First-principles data

## HF/a-InGaZnO4 (coverage 7.7 nm⁻², clean starting surface), removal of one surface atom as GaF3(g), surface area of 1.16 nm² per cell
RPBE//r2SCAN+rVV10 results
remark: not checked against measurements; a rebuilt layer, which a real surface needn't reach; an upper bound; one patch of a glass that a learned potential made
removal energy (at the easiest site found, with any ligands taken from the surface): 1.85 eV

## (111)[1-10] STGB in β-Sn
DFT-PBEsol results
remark: the same calculation in r2SCAN missed its lab check
grain boundary energy: 0.250 J/m²

## theta-Al2O3, aluminum–oxygen divacancy (Va_Al–Va_O), charge +2, spin 3/2, on the Al site with 4 O at a mean 1.77 Å and the O site with 3 Al at a mean 1.83 Å, about Cs symmetry, nucleus: O with 3 Al at 1.75 to 1.85 Å, 2.65 Å from the atom with the most spin, mean of 2 alike
DFT-HSE06 results
remark: the ground state is unsure
isotropic ¹⁷O hyperfine coupling a: -2.49 MHz
axial ¹⁷O hyperfine coupling b (A∥ = a + 2b): -1.68 MHz
quadrupole coupling eQVzz/h of ¹⁷O: 3.65 MHz
field-gradient asymmetry η: 0.32
net spin on the atom (in its Voronoi cell): 0.028 electrons
net s spin on the atom (in its PAW sphere): 0.001 electrons

## Al3Sc (Pm-3m), substitutional Mo solute on the Sc site at a coherent (111) twin boundary, twinned by reflection, its bulk site taken as zero
RPBE on rescaled r2SCAN geometries (VASP) results
remark: not checked against measurements; the reference site may not be converged
site energy (0.0 Å from the fault's middle, beside 12 Al): 0.004 eV
site energy (2.3 Å from the fault's middle, beside 12 Al): -0.101 eV

## adsorbate-free Ru(0001), C atom (bonded to H and 2 C, and to 2 Ru of the surface; one of 2 alike) of intact adsorbed Pt(MeCp)Me3, adsorption density 0.99 nm⁻²
r2SCAN+rVV10 results
remark: partly dissociated, with a bond stretched by over 18%; at best metastable, as a reacted form is lower
bond length C-H: 1.18 Å
shortest bond length C-C: 1.47 Å
longest bond length C-C: 1.48 Å
shortest bond length C-Ru (to the surface): 2.18 Å
longest bond length C-Ru (to the surface): 2.24 Å
height above the adsorbate-free surface's top heavy atom: 1.9 Å

## formation of the Cl⁺ fragment ion from gaseous SiHF2Cl⁺ by neutral loss of SiHF2
ωB97M-V//ωB97X-D3(BJ) results
remark: not checked against measurements
dissociation energy at 0 K: 5.90 eV

## polar orthorhombic (Pca21) Hf0.5Zr0.5O2 with Gd on 3.12% of the cation sites, Ga on 3.12% of the cation sites and compensating vacancies on 1.56% of the O sites, stress-free, one quasi-random Hf15Zr15GdGaO63 cell, uniform polarization reversal with oxygen crossing the cation planes, through Pbcm
DFT-PBEsol results
remark: not checked against measurements
switching barrier: 136.0 meV per formula unit
energy of the reversed state relative to the start, with the dopants left in place: 5.4 meV per formula unit
spontaneous polarization (half the charge switched along c): 67.6 μC/cm²

## HfN (Fm-3m), randomly placed Al atoms on Hf sites, 12.0 per 100 lattice sites, or 24% of the Hf sites
DFT-PBEsol results
shortest distance from Al to the nearest Al: 2.94 Å
shortest distance from Al to the nearest Hf: 3.03 Å
shortest distance from Al to the nearest N: 2.01 Å
shortest distance from Hf to the nearest Hf: 3.05 Å
shortest distance from Hf to the nearest N: 2.17 Å
shortest distance from N to the nearest N: 2.77 Å

## 4H-SiC (P6_3mc), Ge–H complex (Ge_Si–H_i), 4H polytype, charge 0, spin 1/2, on the quasi-cubic site of Si, about Cs symmetry, nucleus: C with 4 Si at 1.89 to 1.91 Å and 1 H at 2.09 Å, 2.09 Å from the atom with the most spin
DD-PBE0 on HSE06 geometries results
remark: this charge is never the stable one
isotropic ¹³C hyperfine coupling a: 17.8 MHz
axial ¹³C hyperfine coupling b (A∥ = a + 2b): 4.76 MHz
net spin on the atom (in its Voronoi cell): 0.043 electrons

## gaseous CH3Cl
PBE0-D3(BJ) results
C-H distance: 1.09 Å
C-Cl distance: 1.77 Å

## elementary step SiBrCl3* + * → SiCl3* + Br* on Mo3Si(110) with Si termination
optB88-vdW//rev-vdW-DF2 results
remark: not checked against measurements; an adsorbed state has a lower form, perhaps behind a barrier
reaction energy (each species adsorbed separately): -1.32 eV

## gas-phase reaction RuCp2 + SiCl(OSiH3)3 → RuCpCl + Si(OSiH3)3(cyclo[CHCHCHCHCH]), second reactant: a molecular model of a chloride; surface modeled: silica
transition-state theory with Eckart tunneling on ωB97M-V//ωB97X-D3(BJ) results
remark: not checked against measurements
log10 of the reaction probability per collision (100 °C, high-pressure limit): -38.6
log10 of the reaction probability per collision (200 °C, high-pressure limit): -32.0
log10 of the reaction probability per collision (300 °C, high-pressure limit): -27.6
log10 of the reaction probability per collision (400 °C, high-pressure limit): -24.5

## Mo-substitutional Mn in freestanding ML 2H-MoTe2
r2SCAN+rVV10 with spin–orbit coupling results
remark: such values missed their lab check
transition level above valence band (+1/0): 0.14 eV
transition level below conduction band (+1/0): 0.90 eV
transition level relative to the vacuum level (+1/0): -4.81 eV
transition level above valence band (0/-1): 0.74 eV
transition level below conduction band (0/-1): 0.30 eV
transition level relative to the vacuum level (0/-1): -4.21 eV

## monoclinic HfO2(-111) with hydroxyl coverages of 2.3 OH/nm² (terminal) and 2.3 OH/nm² (bridging), reaction O-HfI3* + H2O → O-HfI2(OH)* + HI (co-reactant's ligand exchange; following O-H* + HfI4 → O-HfI3* + HI; the grafted Hf is bonded to two O and one OH of the surface), A = 1.31 nm² per surface cell
r2SCAN+rVV10 results
length of the new Hf-O bond in the product: 1.91 Å

## cubic CaF2, Na incorporated on the Ca sublattice (Na_Ca), ground-state configuration in each charge state
DD-r2SCAN results
remark: not checked against measurements
transition level above valence band (0/-1): 3.23 eV
pressure coefficient of the transition level's height above the valence band (0/-1): 6 meV/GPa
pressure coefficient of the transition level's depth below the conduction band (0/-1): 65 meV/GPa

## Si, substitutional Cu atom (Cu_Si), charge -2, spin 1/2, about Cs symmetry, nucleus: Si with 1 Cu at 2.31 Å and 3 Si at 2.34 to 2.37 Å, with the most spin
DFT-HSE06 results
remark: the isotropic part lacks core polarization
principal ²⁹Si hyperfine value (smallest in size): -216 MHz
principal ²⁹Si hyperfine value (middle in size): -218 MHz
principal ²⁹Si hyperfine value (largest in size): -301 MHz